Calculated properties

Within RPBE//r2SCAN+rVV10, the reaction Ru(dmbd)(CO)3 → Ru(dmbd)(CO)2* + CO (Ru(dmbd)(CO)3 = tricarbonyl(2,3-dimethylbutadiene)ruthenium) on NH-terminated TiN(111) (a full NH monolayer on the sites of the next N layer) (0.93 nm² cell) (remark: r2SCAN+rVV10 missed its lab check on barriers; the saddle may be that of another motion) is found to have an activation barrier (from the adsorbed state) of 1.67 eV and a transition-state energy (relative to the separated reactants) of 2.02 eV.

The reaction O-H* + Si3H8 → O-SiH2(SiH3)* + SiH4 on a-HfO2 with a surface OH coverage of 6.7 per nm² (1.19 nm² cell) was studied in rev-vdW-DF2//r2SCAN+rVV10 (remark: r2SCAN+rVV10 missed its lab check on barriers; one patch of a glass that a learned potential made), where its activation barrier (from the adsorbed state) equals 1.14 eV and its transition-state energy (relative to the separated reactants) equals 0.49 eV.

Within r2SCAN+rVV10, the reaction O-H* + Hf(MeCp)2Me(OMe) → O-Hf(MeCp)2Me* + MeOH (Hf(MeCp)2Me(OMe) = methoxo(methyl)bis(methylcyclopentadienyl)hafnium) on Si(100)-(2×1):OH,H (one pair per dimer, OH confined to one side of the dimer row) (1.18 nm² cell) (remark: this method missed its lab check on barriers) is found to have an activation barrier (from the adsorbed state) of 0.50 eV and a transition-state energy (relative to the separated reactants) of -0.56 eV.